According to r²SCAN, interstitial O near the a-Al$_2$O$_3$/a-InGa$_3$Zn$_2$O$_8$ interface (0.9 Å into the amorphous InGa3Zn2O8 from interface 2, bonded to 1 Al + 1 In + 1 O at charge +2, bonded to 1 Ga + 1 In + 1 Zn at charge -2) (remark: one site in one model; one charge is only metastable; the glass itself may hold the carrier; the same calculation in HSE06 missed its lab check) has a +1/0 CTL referenced to the VBM of amorphous InGa$_3$Zn$_2$O$_8$ of -0.11 eV.
According to HISS, an O vacancy near the interface of amorphous HfO2 on amorphous InGa3Zn2O8 (6.3 Å into the amorphous InGa3Zn2O8 from interface 1) (remark: one site in one model; a nearby site is lower; a lower state of another sort isn't counted; a lower structure may be missing; the same calculation in HSE06 missed its lab check) has a +2/0 CTL referenced to the VBM of amorphous InGa$_3$Zn$_2$O$_8$ of 2.48 eV.